- Ag2MgSiO4 (I-4), at 2 GPa: WC (remark: doubtful) hole effective mass (harmonic mean over directions) 2.277 m0
- SnSi$_{5}$ (R32, #155): r²SCAN hole effective mass (harmonic mean over directions) 0.236 m0, G$_{VRH}$ 57.71 GPa, E$_{VRH}$ 140.7 GPa, elastic constant C$_{11}$ 170.7 GPa, elastic constant C$_{12}$ 47.78 GPa